Within DFT-HSE06, the (10-11) surface of Au6Cu7 [R-3m] (12.6 Å film) (remark: doubtful) is found to have an electronic density of states near the Fermi level (within about 0.2 eV) of 0.251 states/eV per atom.
Within DFT-r2SCAN, the (100) surface of Ca1 In1 Mg1 [P4/nmm, tetragonal] (13.4 Å film) (remark: doubtful) is found to have an electronic density of states near the Fermi level (within about 0.2 eV) of 0.484 states/eV per atom.